r2SCAN+rVV10 run on PbSb₂Te₄ in R3̄m, rhombohedral finished: distance between the nearest antimony and tellurium atoms = 3.01 Å, distance between the nearest lead and tellurium atoms = 3.21 Å